DFT results

Sr2InBi4 (P-4m2); r2SCAN+rVV10; Im ε_inter at ħω = 3 eV: 11; Im ε_inter at ħω = 5 eV: 6.9
Sr3FeN3 (No. 176); r2SCAN meta-GGA; mean atoms-in-molecules (AIM) basin volume for Sr: 20.1 Å^3; mean atoms-in-molecules (AIM) basin volume for Fe: 14.6 Å^3; mean atoms-in-molecules (AIM) basin volume for N: 18.2 Å^3